{"compound": "monoclinic (P21/c) HfO2", "system": "clamped to the polar phase's (001) plane at +2% biaxial strain, in its own lowest orientation", "method": "r2SCAN+rVV10", "mean Z* of Hf [e]": 5.14, "mean Z* of O [e]": -2.57}
{"compound": "tetragonal (P42/nmc) Hf0.5Zr0.5O2 with uncompensated vacancies on 1.56% of the O sites", "system": "clamped to the polar phase's (111) plane at 0% biaxial strain, in its own lowest orientation, one quasi-random Hf16Zr16O63 cell", "method": "r2SCAN+rVV10", "mean Z* of Hf [e]": 5.36, "mean Z* of Zr [e]": 5.27, "mean Z* of O [e]": -2.70}
{"compound": "polar orthorhombic (Pca21) Hf0.5Zr0.5O2", "system": "(101) film at -2% biaxial strain, one quasi-random Hf16Zr16O64 cell", "method": "r2SCAN+rVV10", "mean Z* of Hf [e]": 5.25, "mean Z* of Zr [e]": 5.33, "mean Z* of O [e]": -2.64}
{"compound": "O-deficient t-Hf0.75Zr0.25O2 (P42/nmc) with 3.12% of O sites vacant and uncompensated", "system": "0 GPa, Hf24Zr8O62 quasirandom supercell, single configuration", "method": "r2SCAN+rVV10", "mean Z* of Hf [e]": 5.37, "mean Z* of Zr [e]": 4.83, "mean Z* of O [e]": -2.70}
{"compound": "ferroelectric orthorhombic (Pca2_1) HfO2 with 1.56% uncompensated oxygen vacancies (per O site)", "system": "(111) film, biaxial misfit strain -2%, Hf32O63 computational cell", "method": "r2SCAN+rVV10", "mean Z* of Hf [e]": 5.17, "mean Z* of O [e]": -2.63}
{"compound": "ferroelectric orthorhombic (Pca2_1) Hf0.5Zr0.5O2 with 3.12% uncompensated oxygen vacancies (per O site)", "system": "film orientation (001), +2% biaxial strain, Hf16Zr16O62 simulation cell, one quasi-random structure", "method": "r2SCAN+rVV10", "mean Z* of Hf [e]": 5.28, "mean Z* of Zr [e]": 5.12, "mean Z* of O [e]": -2.68}
{"compound": "ferroelectric orthorhombic (Pca2_1) Hf0.5Zr0.5O2 with 3.12% uncompensated oxygen vacancies (per O site)", "system": "0 GPa, Hf16Zr16O62 quasirandom supercell, single configuration", "method": "r2SCAN+rVV10", "mean Z* of Hf [e]": 5.29, "mean Z* of Zr [e]": 5.12, "mean Z* of O [e]": -2.69}